clean Rh(111), surface Rh atom (bonded to 9 Rh, and to W of the adsorbate; 0.1 Å below the adsorbate-free surface's top heavy atom) beside intact adsorbed WCl5, adsorption density 1.01 nm⁻² / RPBE ΔSCF on r²SCAN+rVV10 geometries (remark: its lab check passed, but had no case like this; includes a rearrangement of the slab; may be in another magnetic state; at best metastable, as a reacted form is lower) / core-level Rh 3d5/2 binding energy (from the Fermi level, calibrated to one measured line): 307.04 eV / core-level Rh 3d5/2 binding-energy shift (relative to the substrate's own line): -0.18 eV